Simulation summary

With r²SCAN+rVV10, we obtain for a surface Pt atom (bonded to H and 9 Pt; level with the adsorbate-free surface's top heavy atom; one of 4 alike) beside reacted SiH2Cl2 (split into Cl2Si (on Pt) and 2 × H (on Pt)) on adsorbate-free Pt(111) (coverage 0.94 per nm²) (remark: other products may be lower) a bond length Pt-H of 1.86 Å, a shortest bond length Pt-Pt of 2.73 Å and a longest bond length Pt-Pt of 2.86 Å.